vanadium digermanide in I4/mmm | r2SCAN | reflectance (λ = 450 nm) 53 % | reflectance (λ = 550 nm) 56 % | reflectance (λ = 633 nm) 51 % | reflectance (λ = 650 nm) 50 %